First-principles data

Crystal	Space group	System	Theory	Remark	Result
delafossite PdRhO₂	-	neutral O vacancy (V(O)), 28-atom supercell, referenced to the pure elements	BEEF-vdW	doubtful: it includes the strain energy of another functional's geometry	defect formation energy 2.09 eV
CuAu-ordered copper indium sulfide	No. 115	Pd-for-In substitution (Pd(In)), 1 in every 8 substituted	DFT (r2SCAN)	-	substitution energy 1.99 eV